Calculated properties

According to LDA, the hcp Pb (0001) surface (14.6-Å-thick slab) has a surface energy of 0.49 J/m². In the lab, Pb (Fm-3m) shows a mean surface energy of 0.56 J/m² (generally measured just below the melting point).
At the optB88-vdW level, the CuPt-ordered Ga0.5In0.5As (11-20) surface (6.2-Å-thick slab) (remark: doubtful: it includes the strain energy of another functional's geometry) shows a surface energy of 0.63 J/m².